Computed values

formula; case; method; remark; electron SBH at the interface on the tail side of the polarization vector [eV]; electron injection barrier at the electrode to which the polarization points [eV]; Schottky barrier for holes Φ_Bp (P away from the contact) [eV]; φ_Bp at the interface where P points from the film into the electrode [eV]
wurtzite Al0.67Sc0.33N(0001) film sandwiched between N-terminated ZrN(111) electrodes under short-circuit conditions; 8 cation planes thick, ordered alloy with zigzag chains of the rarer cation, rock-salt ZrN strained to fit the film, abrupt single-domain model; r²SCAN+rVV10; "the same calculation in HSE06 missed its lab check; an electrode reconstructed"; 2.05; 1.26; 1.08; 1.87